Computed values

- hydroxylated α-Al2O3(0001), with 15.3 bridging OH per nm², C atom (in a molecule with no bond to the surface; bonded to 3 H and N; one of 10 alike) of intact adsorbed Ta(NMe2)5, coverage 0.73 per nm²: PBEsol ΔSCF on r2SCAN+rVV10 geometries (remark: its lab check passed, but had no case like this) core-level C 1s binding energy (from the vacuum level of the adsorbate-free surface, calibrated to one measured line) 289.81 eV
- adsorbate-free Cu(111), C atom (bonded to N and 3 C) of intact adsorbed tBuNHNH2, at a coverage of 1.14/nm²: r2SCAN ΔSCF on r2SCAN+rVV10 geometries (remark: its lab check passed, but had no case like this; the hole is probably overscreened in this small cell) core-level C 1s binding energy (from the Fermi level, calibrated to one measured line) 286.89 eV